Relaxed structures from a DFT study of ZrCl4 adsorbed on bare zinc-blende ZnS(110)

They can include metastable forms and reference structures, such as a clean host or a free molecule. Learned potentials proposed many of the starting structures, and made any amorphous part.

A slab (Cl4S30Zn30Zr), relaxed in r2SCAN+rVV10 with the first 24 atoms held:
65
Lattice="11.3905 0 0 0 10.7391 0 0 0 29" pbc="T T F"
S 1.899 3.935 5
S 5.695 3.935 5.001
S 9.492 3.935 5
S 1.899 9.304 5
S 5.695 9.304 5.001
S 9.492 9.304 5
Zn 0 5.002 5.55
Zn 3.797 5.002 5.551
Zn 7.594 5.002 5.551
Zn 0 10.371 5.551
Zn 3.797 10.371 5.551
Zn 7.594 10.371 5.551
S 0 1.351 7.039
S 3.797 1.351 7.039
S 7.594 1.351 7.039
Zn 1.899 2.704 6.959
Zn 5.695 2.704 6.959
Zn 9.492 2.704 6.959
S 0 6.721 7.039
S 3.797 6.72 7.039
S 7.594 6.72 7.039
Zn 1.899 8.074 6.959
Zn 5.695 8.073 6.959
Zn 9.492 8.074 6.959
Zn 0.001 0.005 8.932
Zn 3.789 0.003 8.933
Zn 7.603 0.003 8.933
S 1.897 4.003 8.927
S 5.696 4.003 8.928
S 9.495 4.003 8.927
Zn 0.001 5.373 8.941
Zn 3.793 5.356 8.931
Zn 7.599 5.356 8.931
S 1.896 9.375 8.936
S 5.696 9.382 8.929
S 9.495 9.375 8.936
S 0.001 1.393 10.797
S 3.813 1.358 10.828
S 7.579 1.359 10.828
S 0.001 6.716 10.845
S 3.781 6.699 10.817
S 7.611 6.699 10.817
Zn 5.696 7.981 10.802
Zn 1.918 2.735 10.916
Zn 9.475 2.735 10.915
Zn 5.696 2.759 10.928
Zn 1.9 8.068 10.904
Zn 9.492 8.068 10.904
Zn 0.001 4.991 12.344
Zn 0.001 10.437 12.278
Zn 3.737 10.399 12.308
Zn 7.656 10.4 12.308
Zn 3.803 5.124 12.509
Zn 7.59 5.123 12.508
S 5.697 9.29 12.772
S 1.905 3.934 12.871
S 5.696 3.945 12.876
S 9.488 3.933 12.87
S 1.867 9.329 12.859
S 9.526 9.329 12.859
Cl 3.693 6.837 14.46
Cl 7.706 6.833 14.46
Zr 5.701 7.899 15.214
Cl 5.711 10.092 16.045
Cl 5.698 6.853 17.299
